Computed values

Crystal, Space group, Method, Result
Ge6PdYb2, "Cmce, No. 64", r2SCAN meta-GGA, interband ε2 at 3 eV 17; interband ε2 at 5 eV 9.4
AlCo2GaMn2Pd2, "P-4m2, No. 115", r2SCAN meta-GGA, interband ε2 at 0.5 eV 12; interband ε2 at 0.75 eV 2.8; interband ε2 at 1 eV 3.3; interband ε2 at 1.25 eV 7.1; interband ε2 at 1.5 eV 11; interband ε2 at 2 eV 22
CuIrZr2, "Pmc21, No. 26", r2SCAN meta-GGA, interband ε2 at 0.5 eV 91; interband ε2 at 0.75 eV 47; interband ε2 at 1 eV 37; interband ε2 at 1.25 eV 30; interband ε2 at 1.5 eV 28; interband ε2 at 2 eV 22
BaIn3Sr2, "P4/mmm, No. 123", r2SCAN meta-GGA, interband ε2 at 0.5 eV 32; interband ε2 at 0.75 eV 20; interband ε2 at 1 eV 18; interband ε2 at 1.25 eV 18; interband ε2 at 1.5 eV 18; interband ε2 at 2 eV 12